- Al6Cu2RuW (space group Amm2, #38), neutral W(Cu) (14-fold site), calculated in a cell of 30 atoms: DFT-r2SCAN density of states N(E) averaged over approximately E_F ± 0.4 eV 0.382 states/eV per atom
- TaO2 (space group I41/a), V substituting for Ta, 1 in 8: TASK (remark: doubtful: the moment doesn't fit the electron count, so bands are partly filled on this k-mesh) cell spin magnetic moment 3.528 μB, highest spin moment of any atom 2.570 μB
- GaAgSc(11-20) surface (space group P63/mmc, #194), 4.4 Å thick film: r²SCAN+rVV10 WF 4.14 eV
- Al2Zn2Sr (space group I4/mmm, #139): PET-OMAD-S (machine-learned potential) average volume per atom 19.9 Å³/atom
- Rh7Nb3(100) surface (space group C2/m, #12), 13.7 Å thick film: DFT (LDA) WF 4.36 eV
- GeBi4Te7 (space group P-3m1, #164), Nb(Bi) (site 2 of 2), 1 of 12 replaced: r²SCAN+rVV10 unit-cell edge length a 4.344 Å, cell parameter along the c axis 24.24 Å, doped-site bond distance d_avg, averaged over the 6 nearest neighbours 2.895 Å, volume change per atom -1.472 %
- Ti6PtSn (space group Pm-3), Au substituting for Pt, 1 in 4: rev-vdW-DF2 (remark: doubtful: it includes the strain energy of another functional's geometry) substitutional energy 0.87 eV
- Cu2AgAu (space group Pmmm, #47): DFT-PBEsol minimum optical phonon frequency ω_min at the Γ point (imaginary modes negative) 77.06 cm-1
- ZnAs4 (space group P21/c, #14): DFT-PBEsol density of states N(E) averaged over approximately E_F ± 0.4 eV 0.167 states/eV per atom
- Rh4TiMg3 (space group P4/mmm, #123), Au(Rh), 1 of 16 replaced: HSE12 density of states N(E) averaged over approximately E_F ± 0.4 eV 0.241 states/eV per atom
- NiCu2Al2 (space group Cm), (010) surface, 7.1 Å film: WC (remark: doubtful) density of states N(E) averaged over approximately E_F ± 0.2 eV 0.331 states/eV per atom
- Rh4UYB4C2 (space group Cmmm, #65): DFT-PBEsol average volume per atom 11.9 Å³/atom
- silicon carbide, P(Si) in a sheet, with 2.78% phosphorus: DFT-r2SCAN cell spin magnetic moment 1 μB, highest spin moment of any atom 0.152 μB
- zirconium disulfide, slab model of the (001) surface, t ≈ 13 Å, outermost S atoms replaced with O: DFT-HSE06 calculated band gap 1.34 eV
- In6PAs5 (space group R3, #146), Ge(As) (site 2 of 3), 1 of 20 replaced: r²SCAN+D3(BJ) (remark: doubtful) substitutional energy 1.50 eV
- NbTi3(010) surface (space group Amm2, #38), 6.3 Å thick film: PBEsol+DMFT maximum dynamically screened moment of a d shell in the paramagnetic state 0.406 μB, largest instantaneous d-electron local moment 1.883 μB, quasiparticle mass enhancement 1.286
- ZnCo2Si (space group Cmmm, #65): HSE12 average volume per atom 10.7 Å³/atom
- SnPb4Se4Te(010) surface (space group Cm, #8), 6.5 Å thick film: DFT-HSE06 E_surf 0.39 J/m^2
- Sc2TiNbGe2 (space group P-4m2): DFT-HSE06 (remark: doubtful: it includes the strain energy of another functional's geometry) ΔE_f -0.80 eV per atom
- V5TaC4, slab model of the (100) surface, ca. 12 Å thick, in the ordered crystal's own setting, outermost V sites occupied by W: DFT-PBEsol density of states N(E) averaged over approximately E_F ± 0.2 eV 0.650 states/eV per atom
- Cr3Si-type PtV3, Hf(V), with 4.17% hafnium: DFT-r2SCAN density of states N(E) averaged over approximately E_F ± 0.4 eV 1.119 states/eV per atom
- InZr2Mg (space group I4/mmm, #139), neutral N(i), calculated in a cell of 32 atoms: r²SCAN-L density of states N(E) averaged over approximately E_F ± 0.4 eV 0.806 states/eV per atom
- Ta4PbCd3O14 (space group R-3m, #166): DFT-HSE06 average volume per atom 13.1 Å³/atom
- MoWZn2N4(11-20) surface (space group P-6m2, #187), 4.3 Å thick film: TM WF 4.13 eV